First-principles data

BaGa2O4 in P-31m was studied in r2SCANh, where its theoretical least direct gap equals 4.49 eV, its density equals 5.24 g/cm³ and its energy above competing phases equals 20 meV/atom.
CsSb in Pnma was studied in r2SCAN+rVV10, where its energy of formation equals -0.58 eV per atom.
MnTiSiO₅ in C2/c was studied in r2SCAN+U, where its largest atomic moment equals 4.18 μB, its magnetisation equals 0.00 T and its lead of parallel spins over the best other order equals -1 meV per magnetic atom.
Zn₃Sn₄O₇ (zinc tin oxide) in Cmc2₁ was studied in HSE06, where its theoretical band gap equals 2.98 eV.
Within r²SCAN, the intermetallic HfZrOs₂(331) surface in Fm3̄m is found to have a work function of 3.92 eV.
The (100) surface of Tl2MgNiAl10F36 in P-1 was studied in r²SCAN, where its surface energy equals 0.89 J/m².
Within r2SCAN+rVV10, K₁₂Pr₁₀Se₃S₂₀ in P2 is found to have a bulk modulus of 41 GPa.
Sn₃I₄Cl₂ in Pnma was studied in rev-vdW-DF2, where its net moment equals 0.00 μB per atom.
Within r2SCAN+rVV10, Ba₃Th₃Au₆Sb₈ (barium thorium gold antimonide) in R3 is found to have a net moment of 0.00 μB per atom.
Within r2SCAN, intrinsic part, bands filled at 300 K, intermetallic LaAu₂Hg₃ in P6/mmm is found to have a spin Hall conductivity in r2SCAN of 389 ħ/e S/cm.
Within r²SCAN, the (0001) facet of VRe₄N₃ (vanadium rhenium nitride) in P6̄m2 is found to have a work function of 5.83 eV.
Cs8Zn3BeTi4O16 in P1 was studied in r²SCAN, where its density equals 4.86 g/cm³, its energy above competing phases equals 20 meV/atom and its cohesive energy equals 4.87 eV/atom.
Within r²SCAN, the MoO₂F₂(011̄5) surface in R32 is found to have a surface energy of 0.10 J/m².
Within r²SCAN, the (011̄1) facet of Ti₃Mo₄C₇ (titanium molybdenum carbide) in P3m1 is found to have a surface energy of 3.13 J/m².
Within r²SCAN, the wurtzite InSb(101̄0) surface is found to have a surface energy of 0.38 J/m².
Within derived from displacements and Berry phases for the dielectric response (r2SCAN+U), LiCr(TeO3)2 in P3 is found to have a mean frequency of the polar vibrations of 284 cm⁻¹.
Within PBEsol, Zr2MoN2 in P4/nmm is found to have a density of 8.05 g/cm³, an energy above competing phases of -3 meV/atom and a states at Fermi level of 0.20 per eV per atom.
Sr₇LaO₈ (strontium lanthanum oxide) in Fm3̄m (spin-orbit: if heavy) was studied in phonons alone in r2SCAN, at 300 K, where its phonon-limited resistivity at 300 K equals 37.39 μΩ cm and its mean free path of electrons at 300 K in r2SCAN, with any correction for spin-orbit coupling equals 9.7 nm.
Within r2SCAN+rVV10, Ga₂S (gallium sulfide) in P6₃/mmc is found to have a shear modulus of 34 GPa and a Young's modulus of 84 GPa.
SnTaS2 in P-6m2 was studied in Meep, on r2SCAN, where its wire-grid extinction ratio at 248 nm equals 57.8 dB and its wire-grid transmittance at 248 nm equals 41 %.
CaIrAl₄As₂ (calcium iridium aluminum arsenide) in R3̄m (spin-orbit: if heavy) was studied in the Boltzmann equation for a metal (r2SCAN, scaled by Ziman's formula, with PBEsol's spin-orbit correction), where its phonon-limited resistivity at 77 K by Ziman's formula in r2SCAN, with any correction for spin-orbit coupling equals 2.77 μΩ cm.
Within r2SCAN+D4, Cd₂Te₃I₂Br₂ in P3̄m1 is found to have a theoretical least direct gap of 0.78 eV.
alpha-GdB₃O₆ was studied in HSE06, on the structure from r2SCAN, where its electronic permittivity equals 3.08.
Within r2SCAN+rVV10, from the Fermi surface, ZnInN₂ (zinc indium nitride) in I4̄2d is found to have a mean plasma frequency of 4.29 eV.